RPBE on r2SCAN geometries predicts that Ga migration by the vacancy mechanism in HfN in Fm-3m (on Hf's site, paired with a vacancy of Hf) (remark: not checked against measurements; activation energies built on it missed their lab check) has a migration barrier (in all three dimensions) of 3.05 eV and a top of the highest hop in which the guest moves (above the lowest guest-vacancy pair) of 0.82 eV. PBE0-D3(BJ)/SMD//B3LYP-D4 predicts that the solution-phase oxidation by HO$_{2}$⁻ of the Si–Si linkage in SiH(SiH$_{3}$)$_{2}$–SiH$_{3}$ (a cluster mimicking silicon, with water as solvent) (stepwise oxidation mechanism, 2 additional explicit waters, etchant concentration 1 mol/L) (remark: this method missed its lab check) has a Gibbs energy barrier at 25 °C (largest rise from the reactants or any minimum reached first) of 50.3 kJ/mol and a log10 of the Eyring rate per bond in s⁻¹ (25 °C, 1 mol/L of etchant) of 4.0. HSE06 predicts that Os on Ga's site in wurtzite GaN in P63mc (charge +2, spin 1/2, about Cs symmetry, nucleus: Ga with 4 N at 1.92 to 2.01 Å, 3.19 Å from the atom with the most spin) (remark: the isotropic part lacks core polarization) has an isotropic ⁶⁹Ga hyperfine coupling a of -7.69 MHz and an axial ⁶⁹Ga hyperfine coupling b (A∥ = a + 2b) of -0.42 MHz. r2SCAN+rVV10 gives single Sb atom on freestanding pristine monolayer 1T-ZrS$_{2}$ (remark: not checked against measurements) a barrier to pass through the sheet from its deepest site of 3.06 eV. r2SCAN on r2SCAN+rVV10 geometries predicts that the reaction Sr-O + H2 → Sr-H + H-O of one molecule with one Sr-O bond in SrTiO$_{3}$ glass (average of 3 typical bonds) (remark: the same calculation in r2SCAN+rVV10 missed its lab check on reaction energies; a learned potential made the glass; the search is unsure in glasses with a metal; reducing the cations instead may be far more favourable; many such bonds gave no path; at some sites the attacked bond doesn't fully break) has a reaction energy (from the free gas and the empty glass, negative if favourable) of 1.32 eV. r2SCAN-D4//ωB97X-D3(BJ) predicts that PH$_{2}$(NiPr$_{2}$) → PH(NiPr$_{2}$) + H (gas phase) (remark: not checked against measurements) has a bond dissociation energy at 0 K of 2.92 eV. rev-vdW-DF2//r2SCAN+rVV10 predicts that the etch step (*N)2(*NH)Si(OH) + HF(g) + NH3(g) → (*N)2(*NH)SiF + H2O(g) + NH3(g) (HF replacing OH, with NH3 as the proton's relay) on β-Si$_{3}$N$_{4}$(0001) slab capped with 6.0 OH/nm² and 6.0 NH/nm² (1.50 nm² slab model) (remark: not checked against measurements; a proton is already shared or passed in the adsorbed state; the surface is metastable, as it has a lower form) has a co-adsorption energy of both molecules before reaction (negative if bound) of -1.50 eV. r2SCAN + T-matrix and Boltzmann transport predicts that a cobalt substitutional on silicon (Co$_\text{Si}$) in 3C-silicon carbide (uncharged, spin moment 1 μ$_{B}$ per defect, 1e20 defects per cm³) (remark: this method missed its lab check; leaves out scattering by the defect's spin or reorientation; rough, as its spin state depends on the k-points; rough, as a distortion around the defect is nearly unstable) has a reduction of the lattice thermal conductivity at 300 K of 83 % and an added thermal resistivity at 300 K of 9.4 m K/kW. r2SCAN molecular dynamics gives the recoil ejection of SiF3 from the surface of non-crystalline SiO$_{2}$ with OH, rearranged, then with added HF at an areal density of 5.5 nm⁻² (single trajectory, recoil energy 23.74 eV, whole SiF$_{3}$ group kicked along the outward surface normal, 2 Si–O bonds to the surface, group's Si atom 1.77 Å below the topmost atom, 1.45 nm² cell, 0 K) (remark: a learned potential made the glass) a magnetic moment within the SiF3's atomic spheres (at 7.34 fs) of 0.00 μB, a magnetic moment within the SiF3's atomic spheres (at 14.55 fs) of 0.00 μB, a magnetic moment within the SiF3's atomic spheres (at 22.77 fs) of 0.00 μB, a magnetic moment within the SiF3's atomic spheres (at 32.82 fs) of 0.00 μB, a magnetic moment within the SiF3's atomic spheres (at 42.44 fs) of 0.00 μB and a magnetic moment within the SiF3's atomic spheres (at 55.77 fs) of 0.00 μB. HSE06 on r2SCAN geometries predicts that 3C-SiC:B (F-43m, 1.56% of Si sites, [B] = 7.6×10²⁰ cm⁻³) (neutral dopants arranged periodically, fixed undoped r2SCAN cell, without spin-orbit interaction) (remark: this method missed its lab check) has an optical effective mass (undoped host with as many holes in rigid bands) of 0.665 m_e and a unscreened plasma energy (undoped host with as many holes in rigid bands) of 1.25 eV. HSE06 gives the calcium–nitrogen complex (Ca$_\text{Hf}$–N$_\text{O}$) in monoclinic hafnium oxide in P2$_{1}$/c (charge -2, spin 1/2, on the O site with 4 Hf at a mean 2.20 Å, about C1 symmetry, nucleus: Hf with 6 O at 2.08 to 2.24 Å and 1 N at 2.19 Å, 2.19 Å from the atom with the most spin) a net spin on the atom (in its Voronoi cell) of -0.007 electrons, a net s spin on the atom (in its PAW sphere) of -0.001 electrons, a net p spin on the atom (in its PAW sphere) of -0.001 electrons and a net d spin on the atom (in its PAW sphere) of -0.008 electrons. RPBE on r2SCAN geometries gives a silver substitutional on aluminum (Ag$_\text{Al}$) in cubic rhodium aluminide in Pm-3m (element-rich limits at μ$_{i}$ = μ$_{i}$(pure element) or where a vacancy formation energy reaches zero, other compounds neglected) (remark: not checked against measurements) a solution energy (Rh-rich, Ag from bulk Ag) of 0.32 eV and a solution energy (Al-rich, Ag from bulk Ag) of 1.91 eV. rev-vdW-DF2 gives AlH3(N(CH3)3) adsorbed on Al/Ni-terminated NiAl(110) precovered with 3.0 (EtCp) per nm² (lateral cell area: 1.64 nm²) (remark: this method missed its lab check on clean surfaces; the clean surface's cell may differ in width) a change in adsorption energy from the clean surface (positive if weaker) of 0.81 eV. harmonic transition-state theory on RPBE//rev-vdW-DF2 gives the reaction Si3H8* → SiH3SiH2* + SiH3* on Si-terminated MnP-type RhSi(011) (axes b < a < c) precovered with 12.6 Si per nm² (1.58 nm² cell) (remark: the search may have missed a lower arrangement of the layer; the reactant is unbound in this method, so this means little) a log10 of the forward rate constant in s⁻¹ (200 °C) of 2.4, a log10 of the forward rate constant in s⁻¹ (300 °C) of 4.1 and a log10 of the forward rate constant in s⁻¹ (400 °C) of 5.3. LC-ωPBE-D3(BJ)/SMD//B3LYP-D4 predicts that the aqueous oxidation of the Si-Ge bond of Si(OH)3-GeH3 (a cluster model of SiGe) by H2O2 with F⁻ (3 further explicit waters, etchant at 1 mol/L, its parts already together, multistep oxidation) (remark: this method missed its lab check; ωB97M-V's barriers for Ge and SiGe are far above those from measured etch rates) has a Gibbs energy barrier at 25 °C (largest rise from the reactants or any minimum reached first) of 87.6 kJ/mol and a log10 of the Eyring rate per bond in s⁻¹ (25 °C, 1 mol/L of preassociated etchant) of -2.5. HSE06 on r2SCAN geometries predicts that MgZnO2 (Pmc21) with Zr on 6.25% of the Mg sites (1.3×10²¹ cm⁻³) (ordered alloy, periodic array of neutral dopants, at the undoped r2SCAN lattice, no spin-orbit coupling) (remark: not checked against measurements) has a number of free electrons per dopant of 2 and a calculated band gap of the undoped host of 3.844 eV.